First-principles data

Mg₃Zn₃S₅Te (P3m1) by PBE → hole mass (harmonic mean over directions) 0.306 m_e
MgZnPI (P3m1) by r2SCAN (remark: doubtful) → hole mass (harmonic mean over directions) 0.584 m_e